Formula, System, Theory, Result
"yttrium-doped HfO2 in the polar Pca2_1 phase, Y on 6.25% of cation sites with compensating V_O on 1.56% of O sites", "epitaxially strained to the (111) plane of the polar phase at -1% biaxial strain, in its own lowest-energy orientation, single Hf30Y2O63 SQS", r²SCAN+rVV10, effective coordination number of Y 6.4; mean bond length of Y 2.246 Å; effective coordination number of Hf 6.7; mean bond length of Hf 2.123 Å; effective coordination number of O 3.4; mean bond length of O 2.127 Å
yttrium and hydrogen co-doped monoclinic ZrO2 (P21/c) with cation-site and anion-site dopant fractions of 3.12% and 1.56% respectively, "relaxed lattice parameters and positions (zero stress), one Zr31YO63H SQS, no configurational averaging", r²SCAN+rVV10, effective coordination number of Y 6.9; mean bond length of Y 2.244 Å; effective coordination number of Zr 6.7; mean bond length of Zr 2.141 Å; effective coordination number of O 3.4; mean bond length of O 2.144 Å